First-principles data

| formula | symmetry | lab value | method | remark | calculated band gap [eV] |
|---|---|---|---|---|---|
| CuBe2P2N5 | C2 | - | r2SCAN meta-GGA | - | 1.98 |
| YHf3N3 | P6/mmm | - | r2SCAN meta-GGA | - | 0.00 |
| W3Se6S4 | C2 | - | HSE06 hybrid DFT | - | 2.02 |
| FeIn2Th4RuAs2O10 | P-4m2 | - | r2SCANh | - | 0.14 |
| YScO3 | R3c | YScO3 (amorphous): band gap = 6.0 eV (film) | r2SCANh | - | 6.06 |
| K14(TeSe2)(PO4)4 | P1 | - | HSE06 hybrid DFT | - | 1.60 |
| CoRu3Ga4 | P4/mmm | - | r2SCAN meta-GGA | - | 0.00 |
| 8H-SiC | P63mc | band gap = 2.86 eV (8H, indirect, exciton gap) | evGW0 | - | 3.09 |
| BeV2O6 | P3_212 | - | HSE06 hybrid DFT | - | 3.87 |
| TiPt3Sb5 | P21 | - | r2SCAN+rVV10 | - | 0.00 |
| NiCu4P2 | P4/mmm | - | r2SCAN+rVV10 | - | 0.00 |
| Be4SiN4 | Pmm2 | - | HSE06 hybrid DFT | - | 4.34 |
| HfSnO3 | R-3 | - | r2SCAN+rVV10 | - | 2.45 |
| Ca3AlAs3 | P63/m | - | G0W0 with spin-orbit coupling | - | 1.91 |
| Rb2HgP | P6_3/mmc | - | HSE06 hybrid DFT | - | 1.68 |
| BiSeO2 | P4/nmm | - | r2SCAN+rVV10 | - | 0.00 |
| WS4 | Pc | - | r2SCAN+rVV10 | - | 0.53 |
| LiNbO3-type FeInO3 | R3c | - | r2SCAN meta-GGA | - | 1.83 |
| Be4SiO3N2 | I-4m2 | - | HSE06 hybrid DFT | - | 5.77 |
| LiPN2 | I-42d | - | HSE06 hybrid DFT | - | 5.13 |
| ErMn2Ge2 | I4/mmm | - | r2SCAN meta-GGA | 4f levels left out | 0.00 |
| gamma′-Ni3Al | Pm-3m | band gap = 0 eV (Cu3Au type, a metal, no gap) | r2SCAN meta-GGA | - | 0.00 |
| SnNbO3 | Ima2 | - | r2SCAN+rVV10 | - | 0.00 |
| LuZrO3F | P2_1 | - | DD-r2SCANH with spin-orbit coupling | - | 6.90 |
| ScPS4 | Cmc21 | - | r2SCAN meta-GGA | - | 1.79 |
| NaRuO3 | Pnma | - | HSE06 hybrid DFT | - | 1.40 |
| Tl2RaGeTe4 | P2_1/c | - | HSE06 hybrid DFT | - | 1.53 |
| YAg3PdO4 | R3 | - | r2SCAN+rVV10 | - | 0.99 |
| Mg7Al22O40 | Cm | - | r2SCAN meta-GGA | - | 4.56 |
| SrCoO2F | P2_1 | - | HSE06 hybrid DFT | - | 4.35 |
| MnAlZrO5 | P21/c | - | r2SCAN+U | - | 1.47 |
| LiMnAs | P4/nmm | - | r2SCANh | - | 1.47 |